[PBEsol] Cs3SbAsI9 (P3m1): volume per atom = 42.4 Å³/atom
[PBE] intermetallic FeCoPtNi9 (P3m1, no. 156): calculated bandgap = 0.00 eV
[SevenNet-0 (machine-learned potential)] MnP-type NiSi (Pnma), (100) surface, 5.1 Å film: E_surf = 1.67 J m⁻²
[PBEsol] niobium tungsten titanium carbide (NbW3Ti2C6) (C2/m, no. 12) (remark: without LO-TO splitting): highest optical phonon frequency at Γ = 709 cm⁻¹